DFT results

| formula | system | method | distance from the Ru atom to its nearest neighbour, S (charge 0) [Å] | displacement of the Ru atom from the lattice site (charge 0) [Å] |
|---|---|---|---|---|
| 2H-WS2 | substitutional Ru on the W site (Ru_W) | r2SCAN+rVV10 | 2.32 | 0.27 |